Computed values

HfSTe (P3m1), point defect As_S, 1 in 9 / LDA / electronic density of states near the Fermi level (within about 0.4 eV): 0.165 states/eV per atom